Computed values

At the HSE06 level, WO<sub>3</sub> (space group Pbcn, #60) (remark: doubtful: two programs disagree under PBEsol) shows a calculated E<sub>g</sub> of 2.74 eV. Experiment gives WO3 (P21/c) a band gap of 2.76 eV. At the HSE06 level, SiC (space group P4<sub>2</sub>/mnm, #136) ((001)-plane biaxial strain: -1.6%) shows a calculated E<sub>g</sub> of 3.02 eV. Experiment gives unstrained SiC (8H, P63mc) a band gap of 2.86 eV (indirect, exciton gap). At the PBEsol level, AuAg<sub>5</sub> (space group P-62m, #189) shows a calculated E<sub>g</sub> of 0.00 eV. At the GW (G₀W₀@r²SCAN) level, Li2MgI4 (space group C2/m) shows a calculated E<sub>g</sub> of 5.37 eV. According to mBEEF, Sc<sub>2</sub>HfN<sub>2</sub> (space group Immm, #71) has a calculated E<sub>g</sub> of 0.00 eV. According to HSE06, VW2CN2 (space group C2) (at 5 GPa) has a calculated E<sub>g</sub> of 0.00 eV. According to ωB97X, ZnZrF<sub>6</sub> (space group R-3, #148) has a calculated E<sub>g</sub> of 13.59 eV. According to TASK, LuBS<sub>3</sub> (space group C2/m, #12) (using the LaBS<sub>3</sub> cell parameters) has a calculated E<sub>g</sub> of 3.15 eV. At the DD-RSH-CAM level, Al6Si5 (space group R-3c) shows a calculated E<sub>g</sub> of 0.76 eV. According to HSE06, HgGa<sub>4</sub>Bi<sub>4</sub>Te (space group R3m, #160) (using the HgGa<sub>4</sub>Sb<sub>4</sub>Te cell parameters) has a calculated E<sub>g</sub> of 0.00 eV. At the LDA level, AgInSn<sub>2</sub> (space group P4/mmm, #123) shows a calculated E<sub>g</sub> of 0.00 eV. According to HSE06+D3(BJ), VNO<sub>2</sub>F<sub>6</sub> (space group Cmmm, #65) (at 4 GPa) has a calculated E<sub>g</sub> of 5.17 eV. At the HSE06 level, TiAuZnSi (space group Pmmm, #47) shows a calculated E<sub>g</sub> of 0.00 eV. At the rSCAN level, tetragonal BaTiO<sub>3</sub> (space group P4mm, #99) ((110)-plane biaxial strain: -2.4%) shows a calculated E<sub>g</sub> of 2.33 eV. When BaTiO3 (P4mm) is measured, the band gap is 3.3 eV (n-type). According to HSE12, BaSrInGaAl<sub>2</sub> (space group Imm2, #44) has a calculated E<sub>g</sub> of 0.00 eV. At the HSE06 level, MgScCuZn (space group F-43m, #216) shows a calculated E<sub>g</sub> of 0.00 eV. According to HSE06, CuGa<sub>5</sub>O<sub>8</sub> (space group F-43m, #216) (remark: doubtful) has a calculated E<sub>g</sub> of 0.31 eV. At the HSE06 level, Cs<sub>2</sub>TlInI<sub>4</sub> (space group P2/m, #10) shows a calculated E<sub>g</sub> of 3.30 eV. According to r2SCAN, ordered HgSe<sub>0.25</sub>Te<sub>0.75</sub> (space group P3m1, #156) (using the Hg<sub>4</sub>STe<sub>3</sub> cell parameters) has a calculated E<sub>g</sub> of 0.00 eV. According to HSE06, YLuO<sub>4</sub> (space group C2/m, #12) has a calculated E<sub>g</sub> of 5.90 eV. At the HSE06 level, Ni3C (space group R-3c) (+2.4% biaxial strain in the (0001) plane) shows a calculated E<sub>g</sub> of 0.00 eV. According to r²SCAN50, HfTi<sub>2</sub>SiC<sub>4</sub> (space group P3m1, #156) has a calculated E<sub>g</sub> of 3.70 eV. At the SOGGA level, Au2MgZn (space group P4/mmm) (on the lattice of Au2AgZn) shows a calculated E<sub>g</sub> of 0.00 eV. According to r²SCAN+rVV10, PbCu<sub>2</sub>SiSe<sub>2</sub>Te<sub>2</sub> (space group C2, #5) has a calculated E<sub>g</sub> of 0.98 eV.